Calculated properties

compound & symmetry & system & method & electron affinity [eV] \\
\hline
ordered Sb$_2$Se$_{1.5}$Te$_{1.5}$ & C2/m & 2D slab, 2L & rev-vdW-DF2 & 4.85 \\